Computed values

Q: What does HSE06 hybrid DFT give for the Rh_{Cu} defect in cubic tricopper nitride (1 in 24) (remark: doubtful: the run may have ended in a false, metastable or unconverged electronic or spin state)?
A: The substitution energy E_sub is 1.7 eV.

Task: estimate the HSE12s result for MgRh2PtB [P4/mmm].
Answer: mean density of states in a window of roughly ±0.4 eV centred on EF 0.455 states/eV per atom

Q: What does r2SCAN meta-GGA give for a neutral La-on-Ca antisite in CaLaFe2O6 [R32] (40-atom cell)?
A: The avg. 1NN radial relaxation around the defect (+ outward, − inward) is 0.027 Å and the largest displacement of a host atom is 0.029 Å.

Q: What does TASK give for a (110) slab of CrIr [No. 123] (13.1 Å film) (remark: doubtful: the run may have ended in a false, metastable or unconverged electronic or spin state)?
A: The degree of spin polarisation around EF is 51.65 % and the highest spin moment of any atom is 3.714 μ_B.

Task: estimate the HSE06 hybrid DFT result for Cu₄Ag₂PdIn₃Sn₂ [No. 6].
Answer: calculated band gap 0.0 eV

Task: estimate the PBE0@PBE result for a (010) slab of Ga₃AlN₄ [No. 8] (4.7 Å film).
Answer: calculated band gap 3.4 eV
Measurements on Al0.25Ga0.75N (alloy, amorphous) find an optical gap of 4.1 eV (film, from transmission cutoff near 300 nm, UV-visible transmission).

Task: estimate the r2SCAN meta-GGA result for the Lu_{V} defect in B2 VRu (1 in 16).
Answer: a-axis length 3.008 Å, ⟨d⟩ from the doped site to its 8 NNs 2.729 Å and relative variation of the volume per atom 2.223 %

Q: What does HSE06 hybrid DFT give for the (11-20) surface of InAl3As3Sb [R3m] (8.4 Å film)?
A: The average distance from each atom to its closest neighbor is 2.487 Å, the slab thickness between the outermost nuclei is 7.208 Å and the minimum atomic pair distance r_min is 2.418 Å.

Q: What does r2SCAN meta-GGA give for Ir10NiPd [I4/mmm]?
A: The calculated band gap is 0.0 eV.

Q: What does v2-sregTM give for the (110) surface of TaIrSi [Pnma] (6.5 Å film)?
A: The vacuum work function is 4.5 eV.

Q: What does DFT-LDA give for a (112̄0) slab of Ga₂AlB₂As₅ [No. 160] (3.7 Å film) (remark: doubtful: it includes the strain energy of another functional's geometry)?
A: The E_surf is 0.6 J/m2.

Q: What does r2SCAN-L give for the neutral v_{Au} defect in Au₂Ag₅Al [No. 55] (32-atom cell)?
A: The mean density of states in a window of roughly ±0.4 eV centred on EF is 0.286 states/eV per atom.

Q: What does r2SCAN+rVV10 give for a (100) slab of Y₄Al₂O [No. 139] (6.8 Å film)?
A: The vacuum work function is 3.0 eV.

Task: estimate the HISS result for CaPd4Sn2 [I4/mcm].
Answer: mean density of states in a window of roughly ±0.4 eV centred on EF 0.289 states/eV per atom

Q: What does PBEsol+D3(BJ) give for In₆Ga₁₂As₃Bi₂Sb₁₃ [No. 8] (close pair) (remark: doubtful: it includes the strain energy of another functional's geometry)?
A: The pair interaction energy E_int (negative values indicate attraction) is -0.054 eV.

Task: estimate the vdW-DF-C09 result for CaIrO₄ [No. 15] (remark: doubtful: it includes the strain energy of another functional's geometry).
Answer: formation enthalpy -1.7 eV atom⁻¹

Task: estimate the DFT (PBEsol) result for La₃MnFeSb₃O₁₄ [No. 166].
Answer: cell volume per atom 13 A^3/atom

Task: estimate the DFT (PBEsol) result for the (10-10) surface of Ta4W5 [P-3m1] (3.9 Å film).
Answer: calculated band gap 0.0 eV

Q: What does DFT (PBEsol) give for a neutral Na vacancy (site 1 of 2) in Na2CaSnBr6 [R3] (30-atom cell)?
A: The net spin magnetisation per cell is 0.996 μ_B and the highest spin moment of any atom is 0.248 μ_B.

Task: estimate the PBEsol+DMFT result for Ba2CuAuO4 [P4/mmm].
Answer: mass enhancement factor 1.001

Task: estimate the r2SCAN meta-GGA result for a (110) slab of Zr₄NbPd₃ [No. 123] (12.0 Å film).
Answer: calculated band gap 0.0 eV

Task: estimate the DFT (PBEsol) result for Pt₈ZnIn₅Ga₂ [No. 38].
Answer: mean density of states in a window of roughly ±0.4 eV centred on EF 0.339 states/eV per atom

Q: What does DFT (PBEsol) give for the Cu_{Ag} defect in Ru₂NiAg [No. 65] (1 in 9)?
A: The mean density of states in a window of roughly ±0.4 eV centred on EF is 1.401 states/eV per atom.

Task: estimate the HSE06 hybrid DFT result for a (100) slab of ScZn₂Ga₂ [No. 139] (7.8 Å film).
Answer: vacuum work function 4.3 eV

Q: What does SevenNet-l3i5 (machine-learned potential) give for MgLaNi₂Si₂ [No. 164]?
A: The elastic modulus C44 is 49.79 GPa, the VRH Poisson's ratio is 0.309, the polycrystalline longitudinal sound velocity is 5.607 km/s, the transverse acoustic velocity vT in polycrystalline form is 2.948 km/s and the θD from the mean sound velocity is 383.6 K.

Task: estimate the r2SCAN meta-GGA result for a neutral C interstitial in Au2Cu2Sn3Bi [P3m1] (32-atom cell, from the pure elements) (remark: doubtful).
Answer: formation energy E_f 3.8 eV

Q: What does PET-OMAD-S (machine-learned potential) give for Cu8Sn [I4/mmm]?
A: The formation enthalpy is 0.0 eV atom⁻¹.

Task: estimate the optB88-vdW result for Au substituting for Pd (site 2 of 2) in BaPd3Ge [Imma] (1 in 18) (remark: doubtful: it includes the strain energy of another functional's geometry).
Answer: substitution energy E_sub 0.2 eV

Task: estimate the SOGGA result for Ga substituting for Sn (site 1 of 2) in AuAg12Sn3 [Amm2] (1 in 6) (remark: doubtful: it includes the strain energy of another functional's geometry).
Answer: substitution energy E_sub 0.1 eV

Q: What does DFT (PBEsol) give for Mg₂BeS₂Se [No. 107]?
A: The me* is 0.37 mₑ.

Task: estimate the rVV10 result for a two-dimensional crystal of SbAt₃ [No. 148] (2 layers).
Answer: energy of cleavage 0.3 J/m2

Task: estimate the DFT (PBEsol) result for the H_{O} defect (site 2 of 2) in YBiV₂O₈ [No. 119] (12.5% H) (remark: doubtful: differences from other cells or methods may come from unequal k-meshes, smearings or other settings).
Answer: highest spin moment of any atom 0.598 μ_B